Calculated properties

InGa2Al2AsP4 (Cm) by DFT (PBE) -> average volume per atom 22.4 Å3/atom
TiNbN$_{2}$ (I4$_{1}$/amd) by r2SCAN meta-GGA -> average volume per atom 10.2 Å3/atom
CSi$_{3}$ (R3m) by Tersoff (force field) -> average volume per atom 14.4 Å3/atom
Mg$_{2}$GeSiO$_{6}$ (Cc) by SevenNet-l3i5 (machine-learned potential) -> average volume per atom 11.7 Å3/atom
As$_{4}$S$_{3}$Se$_{3}$ (Cm) by PBE+D3(BJ) -> average volume per atom 21.7 Å3/atom
BiSb$_{3}$Te$_{6}$ (Cm) by DFT-LDA -> average volume per atom 31.4 Å3/atom
Ga2TeSe (P63mc) by PET-MAD-S 1.6+D3(BJ) (machine-learned potential) -> average volume per atom 27.3 Å3/atom
PdSeS (Pca2$_{1}$) by DFT (PBEsol) -> average volume per atom 19.8 Å3/atom
In$_{2}$SeS (P$\bar{3}$m1) by PET-OMat-S+D3(BJ) (machine-learned potential) -> average volume per atom 27.9 Å3/atom
SnGeSeTe (Cm) by DFT (PBEsol) -> average volume per atom 26.4 Å3/atom
TaMoCN (P3m1) by DFT (PBE) -> average volume per atom 10.8 Å3/atom
Sn$_{3}$Si (P$\bar{4}$m2) by DFT (PBE) -> average volume per atom 32.1 Å3/atom
InGaSe$_{2}$ (P3m1) by PBE+D3(BJ) -> average volume per atom 26.8 Å3/atom
TaNb (Cmmm) by r2SCAN meta-GGA -> average volume per atom 18.1 Å3/atom
Cd$_{2}$HgSTe$_{2}$ (Imm2) by DFT-LDA -> average volume per atom 30.4 Å3/atom
Cu$_{6}$Br$_{5}$Cl (P31m) by DFT (PBE) -> average volume per atom 22.9 Å3/atom